- 4H-SiC (space group P63mc), Y on Si's site, 4H polytype, charge 0, spin 1/2, on the quasi-cubic site of Si, about Cs symmetry, nucleus: C with 4 Si at 1.86 to 1.90 Å, 2.72 Å from the atom with the most spin, mean of 2 alike: hybrid DFT (HSE06) principal ¹³C hyperfine value (smallest in size) 7.17 MHz, principal ¹³C hyperfine value (middle in size) 7.32 MHz, principal ¹³C hyperfine value (largest in size) 27.8 MHz, core-polarization part of the isotropic ¹³C hyperfine coupling -7.27 MHz